compound  symmetry  case  theory  remark  γ (relative to bulk and molecular H₂) [J/m2]
SiGe  Pmma, orthorhombic  (100) facet, 9.8 Å film, hydrogen-capped  PET-OMAD-S (machine-learned potential)  -  0.219
hexagonal-diamond Ge  -  (101̄1) facet, 7.8 Å film, hydrogen-capped  PET-OMAD-S (machine-learned potential)  -  0.342
SnSi₂Ge₃  I4̄m2, tetragonal  (100) facet, 8.2 Å film, hydrogen-capped  SevenNet-0 (machine-learned potential)  -  0.123
Si-XII  -  (101̄1) facet, 10.5 Å film, hydrogen-capped  LAK  doubtful: it includes the strain energy of another functional's geometry  -0.126
4H-SiC  P63mc  (10-10) surface, 8.0 Å film, hydrogen-capped  DFT (PBEsol)  -  -0.018
diamond (C)  -  (111) facet, 16.5 Å film, hydrogen-capped  r²SCAN+rVV10  doubtful: it includes the strain energy of another functional's geometry  -0.696